First-principles data

When the aqueous cleavage of the Si-N bond of Si(OSi(OH)3)(OH)2-NHSiH3 (a cluster model of nitride with silica on it) by H2PO4⁻ (microsolvated by 3 extra waters, 1 mol/L etchant, associative route) is calculated with ωB97M-V/SMD//B3LYP-D4 (remark: this method missed its lab check; the change with temperature is unreliable; ωB97M-V's Si-N barriers are far below those from measured etch rates), the maximum Gibbs energy rise from the reactants or any minimum to a later transition state at 80 °C is 51.6 kJ mol⁻¹, the base-10 logarithm of the per-bond Eyring rate in s⁻¹ at 80 °C and an etchant concentration of 1 mol L⁻¹ is 5.2, the maximum Gibbs energy rise from the reactants or any minimum to a later transition state at 160 °C is 71.6 kJ mol⁻¹ and the base-10 logarithm of the per-bond Eyring rate in s⁻¹ at 160 °C and an etchant concentration of 1 mol L⁻¹ is 4.3.
We ran binary-encounter-Bethe (BEB) theory on Hartree-Fock orbitals with an ωB97M-V threshold on gaseous CaH2 (name: calcium dihydride) (remark: this method missed its lab check) and found that its σ_max (total electron-impact ionization) is 6.01 Å².
We ran r²SCAN+rVV10 on the band of the symmetric N-C stretch of CH3 bonded to N (one mode per cell) at the reacting site after the step SiMe3(NMe2) → SiMe3* + NMe2* on bare (-111) surface of monoclinic HfO2 (cell area 1.3 nm²) (remark: not checked against measurements; the product may have lower forms) and found that its I_IR per cell (E ⊥ surface) is 0.9 km/mol.
When the reaction TiCp2* → Ti(Cp)* + (Cp)* on Si-terminated C49-TiSi2(021) (axes a < c < b) is calculated with optB88-vdW//rev-vdW-DF2 (remark: this method puts whole depositions too far uphill; the surface itself rearranges), the surface reaction energy ΔE, each adsorbate in its own cell is -0.55 eV.
We ran r²SCAN+rVV10 on the band of the C-H stretch of CH bonded to two C and Mo (the lower in wavenumber of 2 such; one mode per cell) at the reacting site after the step aniline → NHPh* + H* (aniline dissociates at a bond to H) on bare Mo(110) surface (cell area 1.1 nm²) (remark: such values missed their lab check in r2SCAN+rVV10; the product may have lower forms) and found that its harmonic wavenumber is 3014 cm-1, its ν_anh (Morse estimate) is 2877 cm-1 and its ν̃_harm with H replaced by ²H is 2222 cm-1.
When the etch step (*N)3Si(NH2) + HF(g) + H2O(g) → (*N)2SiF(NH2) + *NH + H2O(g) (HF breaking the Si-N back bond, with H2O as the proton's relay) on amorphous Si3N4 with 4.3 NH2 and 4.3 NH per nm² (at the Si that starts bonded to N at 1.73, N at 1.73, N at 1.79 and N at 1.79 Å, whose 1.79 Å bond breaks, 1.16 nm² cell) is calculated with RPBE//r²SCAN+rVV10 (remark: r2SCAN+rVV10 missed its lab check on barriers; a higher saddle may lie on the way; a lower path may exist; its edge-sharing tetrahedra may be unusually reactive; one patch of a glass that a learned potential made; one site of one small amorphous model; the product has a lower form; the surface is metastable, as it has a lower form), the E_a,rev (from adsorbed products) is 0.36 eV.
We ran ωB97X-D3(BJ) on gaseous Co(OAc)3⁻ (quartet, anion of: tris(acetato)cobalt) and found that its Hirshfeld atomic charge of Co is 0.41 e, its Hirshfeld charge on each acetato ligand is -0.47 e, its Hirshfeld atomic spin population of cobalt is 2.73 and its Hirshfeld spin population on each acetato ligand is 0.09.
We ran DFT-r2SCAN on a W_Al center in α-aluminum oxide (net magnetization 1 μB (q = -2), 0 μB (q = -3)) (remark: one charge is never the lowest (negative U); a lower state was found) and found that its mass-weighted atomic displacement between the relaxed -2 and -3 charge states is 4.43 amu^½ Å and its maximum ionic displacement between the -2 and -3 charge states is 0.62 Å.